DFT results

| compound | symmetry | case | functional | remark | isotropic hyperfine parameter a for ¹⁷O [MHz] | uniaxial hyperfine constant b of the oxygen-17 nucleus (A∥ = a + 2b) [MHz] | e²qQ/h for ¹⁷O [MHz] | atomic spin population (Voronoi partitioning) [electrons] |
|---|---|---|---|---|---|---|---|---|
| α-Al2O3 | R-3c | Ge on Al's site next to Ge on Al's site, charge +1, spin 1/2, about C3 symmetry, nucleus: O with 4 Al at 1.85 to 1.98 Å, 4.14 Å from the atom with the most spin, mean of 3 alike | PBEsol on HSE06 geometries | this charge is never the stable one | -5.51 | -0.81 | 2.09 | 0.005 |